Computed values

Task: estimate the LDA result for gold on the silver site in AgAl3 (space group #12) (substitution level 1/9) (remark: doubtful: it includes the strain energy of another functional's geometry).
Answer: substitution energy -0.5 eV

Task: estimate the PBEsol result for gallium on the tin site (site 1 of 5) in tin monocarbide (space group #156) (substitution level 1/15).
Answer: substitution energy 0.3 eV

Task: estimate the PBEsol result for Al substituting for Ge (next to 3 S and 3 Se) in Ge3SSeTe (space group P3m1) (1 in 12).
Answer: substitution energy -0.4 eV

Task: estimate the PBEsol result for lead on the cadmium site in AuCdSn2 (space group #164) (substitution level 1/9).
Answer: substitution energy 0.3 eV

Task: estimate the PET-OMat-S (machine-learned potential) result for phosphorus on the carbon site (site 2 of 5) in carborundum (space group #156) (substitution level 1/20).
Answer: substitution energy 1.8 eV

Task: estimate the PBEsol result for selenium on the phosphorus site in AlGaNP (space group #160) (substitution level 1/7).
Answer: substitution energy -0.3 eV

Q: What does PBEsol give for germanium on the antimony site in titanium diantimonide (space group #140) (substitution level 1/16)?
A: The substitution energy is 0.3 eV.

Q: What does PET-OMat-S (machine-learned potential) give for zinc on the gallium site in GaAl3N4 (space group #156) (substitution level 1/4)?
A: The substitution energy is 2.1 eV.

Q: What does MACE-MPA-0 (machine-learned potential) give for La substituting for Sr in SrHfC3N6 (space group R3) (1 in 4)?
A: The substitution energy is -0.7 eV.

Q: What does PBE give for bismuth on the germanium site in GeHfO4 (space group #186) (substitution level 1/6) (remark: doubtful)?
A: The substitution energy is 3.5 eV.

Q: What does PET-MAD-S 1.6 (machine-learned potential) give for magnesium on the scandium site (site 3 of 3) in Sc3InGaN5 (space group #8) (substitution level 1/9)?
A: The substitution energy is 3.0 eV.

Task: estimate the MACE-MPA-0+D3(BJ) (machine-learned potential) result for S substituting for Se (site 1 of 2) in Cd3Se2Te (space group P3m1) (1 in 18).
Answer: substitution energy -0.1 eV